HSE06 run on TiSiO4 (P63mc) (remark: doubtful: the cell and its end members may not have kept one structure) finished: formation energy referenced to the P63/mmc phases of SiO2 and TiO2 = 0.039 meV atom⁻¹